DFT results

Calculations on hexagonal ordered RhZn$_2$Ge$_{0.5}$Si$_{0.5}$ in P-6m2, No. 187 with TM yield a density of states within about 0.4 eV of the Fermi level of 0.203 states/eV per atom.
Calculations on rhombohedral Ag1 In3 S8 Sn2 in R3m, No. 160 with optB88-vdW yield a density of states within about 0.4 eV of the Fermi level of 0.101 states/eV per atom.
Calculations on Mg2FeO4 in I41/amd with HSE yield a density of states within about 0.4 eV of the Fermi level of 0.254 states/eV per atom, a spin polarisation near the Fermi level of 100 % and a largest spin moment on one atom of 3.598 μB.
Calculations on orthorhombic Se8 Ta1 V2 W1 in Imm2, No. 44 with rVV10 yield a density of states within about 0.4 eV of the Fermi level of 0.474 states/eV per atom, a spin polarisation near the Fermi level of -16.11 % and a largest spin moment on one atom of 0.958 μB.
With GGA-PBEsol, we obtain for Vac$_\text{Al}$ (q = 0) (9-fold site) in tetragonal Al5 Rh1 in I4/mcm, No. 140 (supercell of 48 atoms) a density of states within about 0.4 eV of the Fermi level of 0.345 states/eV per atom.
With DFT-LDA, we obtain for S$_\text{N}$ (next to 6 Mo) in hexagonal Mo3 N4 Ti1 in P6$_3$/mmc, No. 194 (1 out of 16) a density of states within about 0.4 eV of the Fermi level of 0.499 states/eV per atom.
With OFR2, we obtain for Pb$_\text{As}$ (next to 1 As, 2 Co and 1 Fe) in monoclinic As4 Co1 Fe1 in P2/m, No. 10 (1 out of 16) (remark: doubtful: the average over energy may be far from the value at the Fermi level itself, and can even change the other way) a density of states within about 0.4 eV of the Fermi level of 0.366 states/eV per atom.
Calculations on orthorhombic Ca1 Pd2 Sn1 in Pna2$_1$, No. 33 with DFT-LDA yield a density of states within about 0.4 eV of the Fermi level of 0.461 states/eV per atom.
Calculations on tetragonal Ga4 Pt3 Ru1 Y2 in P-4m2, No. 115 with optB86b-vdW yield a density of states within about 0.4 eV of the Fermi level of 0.518 states/eV per atom.
Calculations on monoclinic Hf1 In1 Pt4 in P2$_1$/m, No. 11 with HSE yield a density of states within about 0.4 eV of the Fermi level of 0.244 states/eV per atom.
Calculations on Ni$_\text{Ir}$ in tetragonal ordered Sr$_{0.5}$Ca$_{0.5}$IrSi in P4mm, No. 99 (1 out of 8) with HSE yield a density of states within about 0.4 eV of the Fermi level of 0.365 states/eV per atom.
With r²SCAN, we obtain for Au substituting for Pd in B2 PdCu in Pm-3m (1 in 16) (remark: doubtful) a density of states within about 0.4 eV of the Fermi level of 0.737 states/eV per atom.
With r2SCAN+SOC, we obtain for Cu$_\text{Ag}$ in tetragonal Ag1 In1 Zr2 in P4/mmm, No. 123 (1 out of 8) a density of states within about 0.4 eV of the Fermi level of 0.762 states/eV per atom.
Calculations on monoclinic Mo1 Pd1 Se4 in P2$_1$/c, No. 14 with AM05 yield a density of states within about 0.4 eV of the Fermi level of 0.598 states/eV per atom.
With DFT-LDA, we obtain for hexagonal manganese diboride in P6/mmm, No. 191 (remark: not the ground state) a density of states within about 0.4 eV of the Fermi level of 0.413 states/eV per atom, a spin polarisation near the Fermi level of -5.40 % and a largest spin moment on one atom of 1.601 μB. In the lab, MnB2 (P6/mmm) shows an ordered moment of 2.6 μB (for Mn, 77 K).
With HSE03+SOC, we obtain for Vac$_\text{Sn}$ (q = 0) (10-fold site) in rhombohedral Ba1 Sb2 Sn4 in R-3m, No. 166 (supercell of 28 atoms) (remark: doubtful) a density of states within about 0.4 eV of the Fermi level of 0.409 states/eV per atom.
With GGA-PBEsol, we obtain for Vac$_\text{Te}$ (q = 0) (site 1 of 2) in monoclinic P1 Si1 Te2 Y4 in P2/m, No. 10 (supercell of 32 atoms) a density of states within about 0.4 eV of the Fermi level of 0.375 states/eV per atom.
With MS-PBEl, we obtain for I$_\text{Te}$ (site 1 of 2) in tetragonal Bi1 In4 Te3 in I4/mmm, No. 139 (1 out of 12) a density of states within about 0.4 eV of the Fermi level of 0.382 states/eV per atom.
Calculations on Vac$_\text{Pt}$ (q = 0) in trigonal As1 Pt1 in P-3m1, No. 164 (supercell of 36 atoms) with r2SCAN+SOC yield a density of states within about 0.4 eV of the Fermi level of 0.402 states/eV per atom.
With HSE, we obtain for a neutral Al vacancy in LaAu4ZnAl2 in R-3m (32-atom cell) a density of states within about 0.4 eV of the Fermi level of 0.325 states/eV per atom.
Calculations on O$_\text{P}$ in hexagonal N2 P1 Sb1 Ti4 in P-6m2, No. 187 (1 out of 4) with GGA-PBEsol yield a density of states within about 0.4 eV of the Fermi level of 0.566 states/eV per atom.
With r²SCAN, we obtain for O$_\text{N}$ (6-fold site) in monoclinic strontium mononitride in C2/m, No. 12 (1 out of 16) a density of states within about 0.4 eV of the Fermi level of 0.429 states/eV per atom.
With vdW-DF-cx, we obtain for hexagonal Bi1 In1 Mn1 Zr6 in P-6, No. 174 a density of states within about 0.4 eV of the Fermi level of 1.045 states/eV per atom.
With GGA-PBEsol, we obtain for a neutral Al vacancy (site 1 of 2) in Nb12Al3Sn in Pmmm (32-atom cell) a density of states within about 0.4 eV of the Fermi level of 1.203 states/eV per atom.